Simulation summary

HSE06 (relaxed in HSE06) + transition-state theory with r2SCAN prefactors run on hydrogen interstitial defect in a-In-Zn-O, In/Zn = 1/2, average of all samples (remark: a learned potential made the glass; the activation energy is too high, to judge by measurements) finished: log10 of the defect diffusion coefficient in cm²/s at 100 °C, with the Fermi level at the CBM and trapping at charge -1 = -17.0, log10 of the defect diffusion coefficient in cm²/s at 200 °C, with the Fermi level at the CBM and trapping at charge -1 = -13.7, log10 of the defect diffusion coefficient in cm²/s at 300 °C, with the Fermi level at the CBM and trapping at charge -1 = -11.5, log10 of the defect diffusion coefficient in cm²/s at 400 °C, with the Fermi level at the CBM and trapping at charge -1 = -9.9